Simulation summary

rhombohedral Sr2NCl [R-3m], V_{Sr} (q = 0) defect, under +1% of biaxial strain in the (0001) plane, 28-atom cell, from the pure elements | DFT-PBE (remark: doubtful: it includes the strain energy of another functional's geometry) | formation enthalpy: 3.88 eV